Crystal  Space group  System  Theory  Remark  Formation energy [eV]
ordered In0.5Ga0.375Al0.125N  P3m1, No. 156  neutral native indium interstitial, vs. pure elements, 48 atoms/cell  r²SCAN  doubtful: the cell, or its vacuum, may be too small for this result  5.88
Na3BN2  P21/c, No. 14  neutral native nitrogen interstitial, vs. pure elements, 24 atoms/cell  PBEsol  -  2.28
Zr8C3N5  P1, No. 1  neutral carbon vacancy (site 3 of 3), vs. pure elements, 32 atoms/cell  PBEsol  -  1.34
NiAs-type nickel(II) telluride  P63/mmc, No. 194  neutral nickel vacancy, 32-site supercell, μ_Ni at the Ni-rich limit  r²SCAN  doubtful: it includes the strain energy of another functional's geometry  -0.21
ordered Ga0.25In0.75P0.25As0.75  Amm2, No. 38  neutral arsenic vacancy (next to 2 Ga and 2 In), vs. pure elements, 32 atoms/cell  SevenNet-l3i5 (machine-learned potential)  -  2.58
wurtzite aluminum arsenide  P63mc, No. 186  neutral arsenic vacancy, 48-site supercell, μ_As at the As-rich limit  PBE+D3  doubtful: it includes the strain energy of another functional's geometry  4.38
4H-silicon carbide  -  neutral carbon vacancy (site 2 of 2), -0.75% biaxial (0001) strain, 32-atom supercell, C-rich conditions  PBE  -  3.93
Li3Ag  Fm-3m  neutral Li-on-Ag antisite, 32-atom cell, Li-rich  LAK  doubtful: it includes the strain energy of another functional's geometry  0.26
Ti3MoAl8  Imm2  neutral Al vacancy (site 7 of 8), 24-atom cell, from the pure elements  PBEsol  -  1.74
ecandrewsite (zinc metatitanate)  -  neutral native oxygen interstitial, vs. pure elements, 40 atoms/cell  PBEsol  -  1.68
Ga2AlPAs2  P3m1, No. 156  neutral gallium antisite on the arsenic site (next to 3 Al and 1 Ga), vs. pure elements, 24 atoms/cell  PBE  doubtful  2.32
ScTaMo4  F-43m  neutral Mo vacancy, 24-atom cell, from the pure elements  MACE-MPA-0 (machine-learned potential)  -  2.35
AlB2-type vanadium diboride  P6/mmm, No. 191  neutral nitrogen in an interstitial position, 24-site supercell, μ_B at the B-rich limit  PBE  -  4.99
Zr4C3N  R-3m  neutral O interstitial, 32-atom cell, from the pure elements  MACE-MPA-0 (machine-learned potential)  -  0.09
orthorhombic ruthenium diboride  -  neutral oxygen in an interstitial position, 24-site supercell, μ_B at the B-rich limit  MACE-MPA-0 (machine-learned potential)  -  1.33
ordered InSb0.25P0.75  P-43m, No. 215  neutral phosphorus antisite on the antimony site, vs. pure elements, 32 atoms/cell  PBEsol  -  -0.54
TiMo3N4  P-6m2, No. 187  neutral titanium vacancy, vs. pure elements, 32 atoms/cell  SevenNet-0 (machine-learned potential)  -  3.07
zinc-blende GaAs  F-43m  neutral As vacancy, 32-atom cell, Ga-rich  MACE-MPA-0 (machine-learned potential)  -  1.86
ordered Cd0.5Zn0.5O  P-4m2, No. 115  neutral cadmium vacancy, biaxial ε∥ = -2.4%, (001) plane in the ordered lattice's basis, cell size 32 atoms, μi at pure-element values  PBE  doubtful: it includes the strain energy of another functional's geometry  4.11
SnSi5  P21/m  neutral Sn vacancy, 24-atom cell, Sn-rich  LDA  doubtful: it includes the strain energy of another functional's geometry  3.55
ScTaPt2Ga2  Pmc21, No. 26  neutral gallium antisite on the scandium site, vs. pure elements, 24 atoms/cell  PBEsol  -  2.46
Li2CdSnGe2  R3m, No. 160  neutral germanium antisite on the tin site, vs. pure elements, 24 atoms/cell  PBE  doubtful: it includes the strain energy of another functional's geometry  0.12
SnMoS4  P-6m2, No. 187  neutral sulfur antisite on the tin site, +2.4% biaxial (0001) strain, 24-atom supercell, elemental reference states  rev-vdW-DF2  -  2.38
zirconium ruthenium phosphide (ZrRuP)  P31m, No. 157  neutral phosphorus vacancy (next to 6 Ru and 3 Zr), vs. pure elements, 27 atoms/cell  MACE-MPA-0 (machine-learned potential)  -  2.65
ordered Ba0.1Sr0.1Ca0.8  P4/m, No. 83  neutral native calcium interstitial, vs. pure elements, 30 atoms/cell  PBEsol  -  1.69
CuPt-ordered Ga2PAs  R3m  neutral As-on-Ga antisite (next to 3 As and 1 P), 28-atom cell, from the pure elements  PW91  doubtful: it includes the strain energy of another functional's geometry  2.31
WTaS3Se  P3m1  neutral S-on-W antisite, 24-atom cell, from the pure elements  PET-MAD-S 1.6 (machine-learned potential)  doubtful: it includes the strain energy of another functional's geometry  5.74
LiAsSe2  C2/m  neutral Li interstitial, 32-atom cell, from the pure elements  r2SCAN+rVV10  -  -1.22
ZnSiN2  P3m1  neutral Zn vacancy, 36-atom cell, from the pure elements  SevenNet-l3i5+D3(BJ) (machine-learned potential)  -  3.57
WVS4  P-6m2, No. 187  neutral sulfur vacancy (next to 3 W), vs. pure elements, 24 atoms/cell  PET-OMat-S (machine-learned potential)  doubtful: it includes the strain energy of another functional's geometry  2.91
ordered Sn0.5Ge0.5O2  Cmmm, No. 65  neutral oxygen vacancy (next to 1 Ge and 2 Sn), vs. pure elements, 24 atoms/cell  PBEsol  -  3.85
cubic silicon diphosphide  -  neutral phosphorus vacancy, 24-site supercell, μ_P at the P-rich limit  PBEsol  -  2.04